We ran r²SCAN+U fit to orders on monoclinic Fe$_2$NiO$_4$ (C2/m) (transition: Néel) and found that its mean-field Néel temperature T_N from energy mapping is 919 K, its paramagnetic Curie temperature θ$_p$ by total-energy mapping of magnetic orders is -897 K, its magnon bandwidth W from a fit to the energies of magnetic configurations is 132 meV and its magnon velocity from energy mapping is 26.8 km/s. When orthorhombic VO (Pmmn) (transition: Néel) is calculated with r²SCAN+U fit to orders, the mean-field Néel temperature T_N from energy mapping is 1163 K, the paramagnetic Curie temperature θ$_p$ by total-energy mapping of magnetic orders is -2249 K, the magnon bandwidth W from a fit to the energies of magnetic configurations is 222 meV and the magnon velocity from energy mapping is 62.6 km/s.